Calculated properties

Q: What does r2SCAN-L give for Cd substituting for Au in AuAg2 in Immm (1 in 9)?
A: The density of states within about 0.4 eV of the Fermi level is 0.297 states/eV per atom.

Q: What does GGA-PBEsol give for Mn_Mo (next to 9 Ge) in TaMo3Ge7Si in Pm, #6 (1/6 substitution)?
A: The density of states within about 0.4 eV of the Fermi level is 0.251 states/eV per atom.

Task: estimate the optPBE-vdW result for Br_B (3-fold site) in Ta3B4 in Immm, #71 (1/20 substitution).
Answer: density of states within about 0.4 eV of the Fermi level 0.356 states/eV per atom

Task: estimate the optB88-vdW result for Sn7GeSi6 in R3m, #160.
Answer: density of states within about 0.4 eV of the Fermi level 0.132 states/eV per atom

Q: What does vdW-DF2 give for Pd_Y⁰ in Y3PdAl5 in P31m, #157 (27 atoms/cell)?
A: The density of states within about 0.4 eV of the Fermi level is 0.471 states/eV per atom.

Q: What does HISS give for LaAu5 in P6/mmm?
A: The density of states within about 0.4 eV of the Fermi level is 0.405 states/eV per atom.

Task: estimate the r²SCAN result for Pt_Au in NiAu2In in P4/mmm, #123 (1/16 substitution).
Answer: density of states within about 0.4 eV of the Fermi level 0.440 states/eV per atom

Q: What does HSE12s give for He_i⁰ in CaMg11Pd in P-1, #2 (26 atoms/cell)?
A: The density of states within about 0.4 eV of the Fermi level is 0.412 states/eV per atom.

Q: What does r²SCAN give for Cd_Cu in Pt7Cu in Fm-3m, #225 (1/4 substitution)?
A: The density of states within about 0.4 eV of the Fermi level is 1.075 states/eV per atom.

Task: estimate the LDA result for Na3HgF6 in R3, #146 (remark: doubtful: the average over energy may be far from the value at the Fermi level itself, and can even change the other way).
Answer: density of states within about 0.4 eV of the Fermi level 0.551 states/eV per atom

Task: estimate the r2SCAN+rVV10 result for TaRu5Al4 in P4/mmm.
Answer: density of states within about 0.4 eV of the Fermi level 0.505 states/eV per atom

Task: estimate the HISS result for Ti_Nb⁰ in TiNbRu2 in P4/mmm, #123 (32 atoms/cell).
Answer: density of states within about 0.4 eV of the Fermi level 0.431 states/eV per atom